First-principles data

formula; symmetry; case; functional; result; experiment
tetragonal Ca₂CdAg; #123; -; DFT-HSE06; calculated band-gap energy 0.00 eV; -
triclinic Y₂ZnSn; #2; In replacing Sn (InSn), sublattice concentration 1/8; DFT-PBEsol; density of electronic states g(E) within roughly 0.4 eV on either side of the Fermi level 0.967 states/eV per atom; -
alpha-V₂O₅; #59; Au replacing vanadium (Au(V)), sublattice concentration 1/8; DFT-r2SCAN; "length of lattice vector a 3.616 angstrom; unit-cell edge length b 11.89 angstrom; unit cell dimension c 4.271 angstrom; doped-site bond distance d_avg, averaged over the 5 nearest neighbours 2.035 angstrom; relative change in volume per atom 2.953 %"; -
Cd3Hg2Te5; Imm2; -; PET-OMat-S (machine-learned potential); lowest Γ-point phonon frequency excluding acoustic modes (imaginary reported as negative) 21.88 cm-1; -
MnSnSe4; -; neutral Se vacancy (next to 1 Mn and 2 Sn) in a sheet, 36-atom cell, from the pure elements; MACE-MPA-0 (machine-learned potential); defect formation enthalpy ΔHf 0.82 eV; -
trigonal Ca₃PdIn₃Ge₂; #157; neutral missing Ge atom (VGe), 27-atom simulation cell, with respect to the elemental phases; DFT-PBEsol; defect formation enthalpy ΔHf 1.20 eV; -
orthorhombic Ti₃ZnO; #63; neutral missing O atom (VO), 30-atom simulation cell, with respect to the elemental phases; DFT-r2SCAN; defect formation enthalpy ΔHf 6.31 eV; -
MnP-type PdSi; #62; (110) surface, 7.3 Å slab; r²SCAN+SOC; calculated band-gap energy 0.00 eV; bulk PdSi (B31, Pnma): band gap = 0 eV (a metal, no gap)